Q: What does PBEsol give for Ca5Ir3S6O6 in P-62m?
A: The net magnetic moment is 0.16 μB/atom.

Task: estimate the LDA result for Se8 Sn1 V3 in P-3m1, #164.
Answer: net magnetic moment 0.23 μB/atom

Task: estimate the vdW-DF-cx result for Ir1 Mn3 Ti4 in Pmmm, #47.
Answer: net magnetic moment 0.12 μB/atom

Q: What does r2SCAN give for a (100) surface slab of Ni2 Pd1 Zr2 (about 10 Å thick (on the ordered crystal's own axes), with Fe for the outermost Ni)?
A: The net magnetic moment is 0.33 μB/atom.

Task: estimate the BEEF-vdW result for the Ni1 Pt4 (110) surface in I4/m, #87 (12.9 Å film).
Answer: net magnetic moment 0.35 μB/atom

Q: What does HSE06 give for the As2 Mn3 O2 Sr2 (100) surface in I4/mmm, #139 (3.9 Å film)?
A: The net magnetic moment is 1.47 μB/atom.

Task: estimate the r2SCAN result for Bi1 Gd1 S3 in Cm, #8.
Answer: net magnetic moment 1.40 μB/atom

Task: estimate the r2SCAN result for the Fe1 Ni2 Pt2 (11-20) surface in R3m, #160 (8.0 Å film).
Answer: net magnetic moment 1.11 μB/atom

Task: estimate the MGGAC result for the Co5 Pd2 (100) surface in C2/m, #12 (8.4 Å film).
Answer: net magnetic moment 1.48 μB/atom

Q: What does r2SCAN give for Co1 Fe10 Mn2 Ni1 Pt2 in Imm2, #44?
A: The net magnetic moment is 2.44 μB/atom.

Q: What does r2SCAN give for Co1 Fe3 Sn4 in Im-3m, #229 (remark: not the ground state)?
A: The net magnetic moment is 0.65 μB/atom.

Q: What does PBEsol give for Ir2Ni10Cu3Au in Pmmm (remark: doubtful)?
A: The net magnetic moment is 0.14 μB/atom.